First-principles data

LiTlAgCl3 (P2_1/m, #11) | r2SCAN + SOC | valence-band spin-splitting energy 0.00 meV | valence-band spin-splitting coefficient α 0.00 eV Å | spin splitting of the conduction band 0.00 meV | conduction-band spin-splitting coefficient α 0.00 eV Å